| formula | case | functional | remark | initial-state In 1s binding-energy shift (relative to its element's mean in the defect-free film) [eV] | initial-state In 1s binding-energy shift (relative to the same atom without the defect) [eV] |
|---|---|---|---|---|---|
| amorphous In-Ga-Zn oxide (In:Ga:Zn = 4:1:1) | In atom (bonded to 5 O; to 6 O without the defect; 2.51 Å from the defect) at an O vacancy (charge +2; the missing O was bonded to 4 In; nearest metals In at 2.2 Å, In at 2.5 Å, In at 2.5 Å, In at 2.6 Å and In at 3.1 Å) | r2SCAN meta-GGA | not checked against measurements; a learned potential made the glass; without the cell's charged background, about 0.2 eV higher per unit of positive charge; with the core hole its sign may differ | 0.42 | 0.55 |
| amorphous 3:1:1 indium-gallium-zinc oxide | In atom (bonded to 5 O; 3.82 Å from the defect) at an O vacancy (charge +2; the missing O was bonded to 2 In and 2 Zn; nearest metals Zn at 2.1 Å, In at 2.2 Å, In at 2.4 Å, Zn at 3.1 Å and In at 3.8 Å) | r2SCAN meta-GGA | not checked against measurements; a learned potential made the glass; without the cell's charged background, about 0.2 eV higher per unit of positive charge; with the core hole its sign may differ | 0.00 | 0.03 |
| amorphous 10:1:1 indium-gallium-zinc oxide | In atom (bonded to 5 O; 3.47 Å from the defect) at interstitial H (charge -1; as H on metal; nearest metals In at 1.7 Å, In at 2.0 Å, In at 3.1 Å, In at 3.5 Å and Ga at 3.7 Å) | r2SCAN meta-GGA | not checked against measurements; a learned potential made the glass; usually not the lowest form at this charge; without the cell's charged background, about 0.2 eV higher per unit of positive charge; with the core hole its sign may differ | 0.19 | 0.00 |
| amorphous In-Ga-Zn oxide (In:Ga:Zn = 1:4:1) | In atom (bonded to 6 O; 3.43 Å from the defect) at interstitial H (charge -1; as H on metal; nearest metals In at 1.9 Å, Ga at 1.9 Å, Zn at 2.6 Å, Ga at 2.8 Å and Zn at 3.1 Å) | r2SCAN meta-GGA | not checked against measurements; a learned potential made the glass; usually not the lowest form at this charge; includes a lasting rearrangement of the glass; without the cell's charged background, about 0.2 eV higher per unit of positive charge; with the core hole its sign may differ | 0.14 | 0.00 |
| amorphous 3:2:1 indium-gallium-zinc oxide | In atom (bonded to 5 O; 2.60 Å from the defect) at interstitial H (charge -1; as H on metal; nearest metals Zn at 1.7 Å, In at 1.8 Å, In at 2.6 Å, In at 3.3 Å and Ga at 3.7 Å) | r2SCAN meta-GGA | not checked against measurements; a learned potential made the glass; usually not the lowest form at this charge; without the cell's charged background, about 0.2 eV higher per unit of positive charge; with the core hole its sign may differ | -0.23 | -0.40 |
| amorphous In-Ga-O with In:Ga = 3:1 | In atom (bonded to 5 O; to 6 O without the defect; 2.43 Å from the defect) at interstitial H (charge -1; as a hydroxyl; nearest metals Ga at 2.3 Å, In at 2.4 Å, Ga at 2.6 Å, In at 2.6 Å and In at 3.4 Å) | r2SCAN meta-GGA | not checked against measurements; a learned potential made the glass; it may ionize in a larger cell; metals trap two of the electrons, and in HSE06 such forms are almost never as stable as charge +1; without the cell's charged background, about 0.2 eV higher per unit of positive charge; with the core hole its sign may differ | -0.06 | -0.09 |
| In<sub>2</sub>O<sub>3</sub> in the amorphous phase | In atom (bonded to 6 O; 3.97 Å from the defect) at an O vacancy holding one H (charge -1; as H on metal; the missing O was bonded to 3 In; nearest metals In at 1.7 Å, In at 1.9 Å, In at 2.2 Å, In at 3.3 Å and In at 3.7 Å) | r2SCAN meta-GGA | not checked against measurements; a learned potential made the glass; the structure isn't a minimum in HSE06; it may ionize in a larger cell; metals trap two of the electrons, and in HSE06 such forms are almost never as stable as charge +1; without the cell's charged background, about 0.2 eV higher per unit of positive charge; with the core hole its sign may differ | -0.07 | 0.09 |
| amorphous 3:1:2 indium-gallium-zinc oxide | In atom (bonded to 6 O; 3.72 Å from the defect) at interstitial H (charge -1; as a hydroxyl; nearest metals Zn at 2.6 Å, In at 2.8 Å, Ga at 2.8 Å, In at 2.8 Å and Zn at 2.9 Å) | r2SCAN meta-GGA | not checked against measurements; a learned potential made the glass; it may ionize in a larger cell; metals trap two of the electrons, and in HSE06 such forms are almost never as stable as charge +1; without the cell's charged background, about 0.2 eV higher per unit of positive charge; with the core hole its sign may differ | -0.46 | 0.03 |
| amorphous In-Ga-Zn oxide (In:Ga:Zn = 2:1:3) | In atom (bonded to 4 O and 1 H; to 4 O without the defect; 1.96 Å from the defect) at interstitial H (charge -1; as H on metal; nearest metals In at 1.9 Å, In at 2.0 Å, In at 3.0 Å, Zn at 3.5 Å and Zn at 3.6 Å) | r2SCAN meta-GGA | not checked against measurements; a learned potential made the glass; usually not the lowest form at this charge; includes a lasting rearrangement of the glass; without the cell's charged background, about 0.2 eV higher per unit of positive charge; with the core hole its sign may differ | 0.03 | -0.24 |
| amorphous In-Ga-O with In:Ga = 2:1 | In atom (bonded to 5 O; to 6 O without the defect; 2.87 Å from the defect) at interstitial H (charge -1; as a hydroxyl; nearest metals In at 2.6 Å, In at 2.6 Å, In at 2.6 Å, Ga at 2.8 Å and In at 2.9 Å) | r2SCAN meta-GGA | not checked against measurements; a learned potential made the glass; it may ionize in a larger cell; metals trap two of the electrons, and in HSE06 such forms are almost never as stable as charge +1; without the cell's charged background, about 0.2 eV higher per unit of positive charge; with the core hole its sign may differ | -0.10 | -0.24 |
| amorphous 5:1:3 indium-gallium-zinc oxide | In atom (neighbours O at 2.05, 2.13, 2.15, 2.17 and 2.38 Å; nearest metal Zn at 2.79 Å; 3.98 Å from the defect) at interstitial H (charge +1; as a hydroxyl; nearest metals Zn at 2.4 Å, Zn at 2.5 Å, Zn at 2.5 Å, In at 2.6 Å and In at 2.7 Å) | r2SCAN meta-GGA | not checked against measurements; a learned potential made the glass; the structure isn't a minimum in HSE06; includes a lasting rearrangement of the glass; without the cell's charged background, about 0.2 eV higher per unit of positive charge; with the core hole its sign may differ | 0.31 | 0.25 |
| amorphous In-Zn-O with In:Zn = 5:1 | In atom (bonded to 6 O; 3.83 Å from the defect) at an O vacancy (charge 0; the missing O was bonded to 3 In; nearest metals In at 1.5 Å, In at 1.9 Å, In at 2.7 Å, In at 2.8 Å and Zn at 2.9 Å) | r2SCAN meta-GGA | not checked against measurements; a learned potential made the glass; with the core hole its sign may differ | -0.07 | 0.31 |